- Nb4Ru in R-3m: DFT (PBEsol) bulk modulus 215 GPa
- Sr2Cu2SSeF2 in P4mm: DFT (PBEsol) bulk modulus 71 GPa
- MgHg2Se2Te in Cmc2_1: DFT (PBEsol) bulk modulus 45 GPa
- LiTi2As3 in P-4m2: HSE06 hybrid DFT bulk modulus 109 GPa
- Ti3ReCo2 in P4/mmm: PET-OMat-S (machine-learned potential) bulk modulus 173 GPa
- SrMg4Sc in F-43m: HSE06 hybrid DFT bulk modulus 36 GPa
- SrCaTi2SnO8 in Cm: Hartree-Fock (remark: doubtful: the cell is unstable against strain in DFT) bulk modulus 141 GPa
- Sc3Rh2Zn in P4/mmm: r2SCAN meta-GGA bulk modulus 116 GPa
- Lu2ScBiO6 in R3: DFT (PBEsol) bulk modulus 151 GPa
- KHg2BSe2S2 in Pmn2_1: SevenNet-l3i5 (machine-learned potential) bulk modulus 37 GPa
- CrNi3S4 in P-43m: DFT (PBEsol) bulk modulus 67 GPa
- NaBiSSe in R3m: PET-MAD-S 1.6 (machine-learned potential) bulk modulus 39 GPa
- MgZn5S4Te2 in P3m1: PET-MAD-S 1.6 (machine-learned potential) bulk modulus 60 GPa
- ordered CuSn0.5Ge0.5As2 in I-4: DFT (PBEsol) bulk modulus 73 GPa
- Ag2CuIn in Imm2: PET-OMat-S (machine-learned potential) (remark: doubtful) bulk modulus 86 GPa
- InAl2P2N in Imm2: PET-OMat-S+D3(BJ) (machine-learned potential) bulk modulus 98 GPa
- AgCd2GaSe4 in I-4: DFT (PBEsol) bulk modulus 56 GPa
- ZnTa2O6 in C2: DFT (PBEsol) bulk modulus 109 GPa
- FeRhSi2 in P4/mmm: DFT (PBEsol) bulk modulus 236 GPa
- BaZrPt in P4/nmm: HSE06 hybrid DFT bulk modulus 48 GPa
- HfTi4MoN6 in P4/mmm: PET-OMAD-S (machine-learned potential) bulk modulus 262 GPa
- ordered In0.4Ga0.2Al0.4As in I-4m2: SevenNet-l3i5 (machine-learned potential) bulk modulus 57 GPa
- FeCo2InGa3 in C2/m: SevenNet-l3i5 (machine-learned potential) bulk modulus 120 GPa
- ordered PbS0.8Se0.2 in R-3m: DFT (PBEsol) bulk modulus 59 GPa